Simulation summary

amorphous InGaZnO4 of low density (5.53 g/cm³), Ga atom (bonded to 4 O; 3.70 Å from the defect) at interstitial H (charge -1; as H on metal; nearest metals Ga at 1.5 Å, Ga at 2.5 Å, Ga at 2.6 Å, Zn at 3.2 Å and Ga at 3.4 Å)
functional: DFT (r2SCAN)
remark: such values missed their lab check; a learned potential made the glass; usually not the lowest form at this charge; includes a lasting rearrangement of the glass
NQCC C_Q for Ga-71: 16.7 MHz
quadrupolar asymmetry parameter ηQ: 0.36